Calculated properties

formula, system, method, shortest C-Mo contact [Å], carbon solute charge by Bader partitioning [e], change in grain boundary normal expansion with respect to the clean boundary [Å]
C at the Σ3(110) twist GB in bcc Mo, "interstitial, 2.37 solute atoms per nm²", r2SCAN meta-GGA, 2.05, -1.56, 0.13